Crystal; Space group; Method; Remark; Logarithmic volume derivative of the magnetic moment; Incompressibility K [GPa]
Fe4Ge4Tm3; Immm; r²SCAN; 4f moments left out; 0.72; 107
Ga6Mn2Sc3; Pnma; r²SCAN; -; 0.92; 85.6
Fe5GaTi4; P4/mmm; r²SCAN; -; 14.4; 174
K3O4Pd2; Cmcm; r²SCAN; -; 0.11; 42.6
CoLa2Ni3; R-3m; r²SCAN; -; 4.42; 90.6
NiPt3Cu4; Immm; r²SCAN; -; 1.93; 199
Y3ScZn; Cmcm; r²SCAN; -; 1.03; 49.5
AlGaSc3; Cmcm; r²SCAN; -; 0.25; 75.0